One impact of a neutral 15 eV He atom on clean (100)-oriented tungsten surface (incident along the normal, on a line that passes 1.65 Å from W at the top and 1.80 Å from W at the top, slab at 0 K) was studied in r2SCAN molecular dynamics (remark: not checked against measurements; one trajectory, not a mean), where its final count N_broken of broken slab bonds equals 0.00.
Within r2SCAN molecular dynamics, one impact of a neutral 4 eV Xe atom on clean (111)-oriented platinum surface (45° off normal, 0 K slab, initial line of flight 1.34 and 1.03 Å from two outermost-layer Pt atoms) (remark: not checked against measurements; one trajectory, not a mean) is found to have a final count N_broken of broken slab bonds of 0.00.
Within r2SCAN molecular dynamics, one impact of a neutral 25 eV Ar atom on fluorinated monoclinic HfO2(-111), with 18.3 F per nm² (incident along the normal, on a line that passes 1.14 Å from F 1.0 Å above the top and 1.30 Å from Hf 0.5 Å below the top, slab at 0 K) (remark: not checked against measurements; one trajectory, not a mean) is found to have a number of the slab's bonds left broken (between the atoms that remain, after relaxing) of 1 and a number of new bonds in the slab (between the atoms that remain, after relaxing) of 0.00.
Within r2SCAN molecular dynamics, one impact of a neutral 36 eV Ar atom on graphite(0001) (incident along the normal, aimed at a point 0.1 Å from the middle of the widest gap between the top atoms, on a line that passes 1.32 Å from C at the top and 1.36 Å from C at the top, slab at 0 K) (remark: not checked against measurements; one trajectory, not a mean) is found to have a final count N_broken of broken slab bonds of 0.00.
One impact of a neutral 50 eV Ar atom on p(2×2)-reconstructed clean Si(100) with buckled dimers (incident at 75° from the normal, on a line that passes 1.56 Å from Si at the top and 1.55 Å from Si 0.7 Å below the top, slab at 0 K) was studied in r2SCAN molecular dynamics (remark: not checked against measurements; one trajectory, not a mean), where its number of the slab's bonds left broken (between the atoms that remain, after relaxing) equals 0.00.